DFT results

- bare Ru(0001), C atom (bonded to 3 H and Si; one of 3 alike) of intact adsorbed SiMe3(NMe2), coverage 0.99 per nm²: r2SCAN ΔSCF on r2SCAN+rVV10 geometries (remark: not checked against measurements) initial-state contribution to the C 1s core-level shift relative to C bonded to 3 H and Si in gas-phase SiMe3(NMe2), with the work function of the adsorbate-free surface added 1.90 eV
- corundum (Al2O3), C_Al-F_O complex, charge +2, C1 symmetry, local vibrational mode: the highest of 3: DFT (r2SCAN) (remark: its lab check passed, but had no case like this) harmonic isotopic shift Δν relative to ¹²C on ¹³C labeling of the defect's C atom -41.4 1/cm
- low-density non-crystalline InGaZnO4 (mass density 5.53 g/cm³), Ga atom (bonded to 4 O at 1.80 to 1.86 Å), no defects, quench #1: LAK on r2SCAN geometries (remark: such values missed their lab check; a learned potential made the glass) NQCC C_Q for Ga-71 -16.9 MHz
- Al(Me-AMD)(C2H5) adsorbed on Al/Sc-terminated Al3Sc(111), Me-amd: N,N'-dimethylacetamidinate: rev-vdW-DF2 longest C–N bond in the adsorbed species 1.47 angstrom
- Pca2₁ HfO2 with 6.25% Ti on the cation sites, zero stress, one Hf30Ti2O64 SQS supercell, coherent switching, oxygen moving across the cation planes, Pbcm pathway: DFT (LDA) (remark: not checked against measurements) energy barrier for polarization reversal 149.2 meV per formula unit, energy of the switched state referenced to the as-built state, dopants staying on the same sites 0.1 meV per formula unit, Ps along c (ΔP/2) 67.5 μC cm⁻²
- 180° (10-10) wall in R3c-structured LiTaO3, X-wall, -3% biaxial strain in the basal plane: r2SCAN+rVV10 (remark: not checked against measurements) calculated band-gap energy (of a single domain, on the supercell's k-mesh) 4.45 eV, calculated band-gap energy (with the walls, on the supercell's k-mesh) 4.01 eV, valence band edge relative to the single-domain value 0.06 eV, Ec − Ec(single domain) -0.38 eV
- Sn substituting for Ru at the Σ3 (112)[1-10] symmetric tilt grain boundary in CsCl-type RuAl, 2.29 solute atoms per nm²: PBEsol + Landauer transport (remark: the same calculation in r2SCAN missed its lab check on pure metals' clean boundaries; may not be converged) solute-induced increase in specific grain boundary resistance 0.59 fΩ m², RA product 1.21 fΩ m², mean electron reflection probability 62.4 %, area-normalized Landauer conductance 0.5145 ×10¹⁵ S/m²
- clean W(110), bis(cyclopentadienyl)dimethylhafnium adsorbed on a full inhibitor layer of pyridine (bound by pyridine → C5H4N* + ½ H2; 4.7 per nm²), surface cell area 1.48 nm²: transition-state theory on rev-vdW-DF2//r2SCAN+rVV10 (remark: not checked against measurements; with estimated vibrations) log10(k_des/s⁻¹) for molecular desorption at 150 °C 12.2
- transition state (TS) of Si(CH3)3(OCH3)(g) + Si(CH3)(OSiH3)3(g) → Si(CH3)4(g) + Si(OCH3)(OSiH3)3(g), singlet path; second reactant: a molecular model of a methyl; surface modeled: a low-k organosilicate: ωB97X-D3(BJ) length of the Si-O bond being cleaved 1.97 angstrom, Mayer bond order (MBO) of the Si–O bond being broken 0.51, length of the Si-C bond being cleaved 2.09 angstrom, Mayer bond order (MBO) of the Si–C bond being broken 0.61, incipient Si–C bond distance 2.17 angstrom, Mayer bond order of the forming Si-C bond 0.55
- atomic Br adsorbed on Si-terminated Mo3Si(110): optB88-vdW//rev-vdW-DF2 (remark: the same calculation in rev-vdW-DF2 missed its lab check) surface binding energy of the adsorbate, Eb (negative if bound) -2.93 eV, ΔE_form (ref. HBr(g) and H2(g)) -1.30 eV
- baddeleyite (O2Zr), Ge_Zr defect, most favourable atomic arrangement for each defect charge: DD-r2SCAN (remark: not checked against measurements) relaxation volume ΔV_rel of the 0 charge state -3.2 Å³, dE_f/dε for biaxial strain in the (001) plane, tension positive, q = 0 211 meV/%, dE_f/dε (uniaxial stress ∥ [100], tensile ε > 0, q = 0) 24 meV/%
- Si(100) 2×1 with both atoms of every dimer bearing one H, after 3.4 HF per nm² have adsorbed, 1.18 nm² supercell: r2SCAN+rVV10 (remark: a rebuilt layer, which a real surface needn't reach; this method missed its lab check on level shifts) vacuum level shift relative to the unmodified surface, referenced to the electrostatic potential deep in the slab 0.62 eV
- InAl7N8 in Cm, Mo on In's site, an ordered alloy: DD-RSH-CAM (remark: less sure for a partly filled d or f shell) acceptor ionization energy (0/-) 4.72 eV, charge-state transition level (0/-) under the CBM 0.50 eV
- InF3(01-12), reaction In* + PMe3(g) → In(PMe3)* at a top In atom (originally bonded to 6 F), 1.17 nm² cell: rev-vdW-DF2//r2SCAN+rVV10 (remark: not checked against measurements) reaction energy of the ligand's uptake -1.55 eV
- amorphous HfO2 film with TiN(001) top and bottom electrodes and 5.2 × 10¹⁴ cm⁻² of extra oxygen, added O atom (bonded to 6 Ti at 2.19 to 2.24 Å; 4.3 Å into the electrode from the electrode's outer plane) at O on N's site (4.3 Å into the electrode from the electrode's outer plane) in a stack: LAK ΔSCF on r2SCAN geometries (remark: atoms' shifts narrowly missed their lab check; one small model of the interface; the stack has a lower, rebuilt form; the shift's zero is unsure by a few tenths of an eV; includes this model's interface dipole) O 1s XPS chemical shift from the mean binding energy 3–5.5 Å from the metal electrode in defect-free amorphous HfO2 1.52 eV
- gaseous RhBr2⁺, triplet, cation of: rhodium dibromide: r2SCAN-D4//ωB97X-D3(BJ) (remark: the singlet is spin-contaminated, so the true gap is probably about twice this; a ground state's spin is unsure) S–T gap E_singlet − E_triplet (without ZPVE) 0.17 eV